When $\mathrm{Ca_{i}}$ in weberite-type Ca$_2$Sb$_2$O$_7$ (at the chemical potential limit most favorable to the defect) is calculated with r²SCAN with HSE06 band edges (remark: further charges may be stable), the formation energy for E$_F$ in the middle of the band gap is 1.76 eV.
When $\mathrm{Si_{Al}}$ in SrAlF$_5$ (P2$_1$/c, No. 14) (4e site, x = 0.3, y = 0.21, z = 0.66, in the growth limit that most favours the defect) is calculated with r²SCAN with HSE06 band edges, the formation energy for E$_F$ in the middle of the band gap is -0.62 eV.